First-principles data

1. the reaction Ir(C2H4)2(acac)* → Ir(CH3C(O)CC(CH3)O)(C2H4)2* + H* on Ir(111) precovered with 15.5 Zn per nm², 1.61 nm² cell, acac: acetylacetonate: optB88-vdW//rev-vdW-DF2 (remark: the same calculation in rev-vdW-DF2 missed its lab check on clean surfaces' barriers; the barrier may be far too high, as the path may not begin at the reactant's lowest pose) forward activation barrier from the adsorbed reactant 1.68 eV, energy of the activated complex relative to the reactant in the gas phase 0.62 eV